Calculated properties

| formula | space group | case | method | remark | ¹⁴N principal hyperfine coupling constant (smallest in magnitude) [MHz] | ¹⁴N A-tensor eigenvalue of intermediate magnitude [MHz] | principal ¹⁴N hyperfine coupling constant of largest magnitude [MHz] | part of the ¹⁴N hyperfine constant a_iso due to core-electron spin polarization [MHz] |
|---|---|---|---|---|---|---|---|---|
| wurtzite aluminum nitride | P63mc, No. 186 | complex of a sulfur-for-nitrogen substitution and a germanium-for-aluminum substitution, charge +1, spin 1/2, about Cs symmetry, nucleus: N with 3 Al at 1.88 to 1.92 Å and 1 Ge at 1.90 Å, 1.9 Å from the atom with the most spin, mean of 2 alike | HSE06 hybrid DFT | this charge is never the stable one | 42.0 | 42.3 | 60.2 | -5.26 |